formula & theory & atomisation energy per atom calculated with diffusion QMC [eV per atom] \\
\hline
sinoite (disilicon dinitride oxide) & diffusion Monte Carlo on cohesion (with LDA's fixed nodes) & 6.23 \\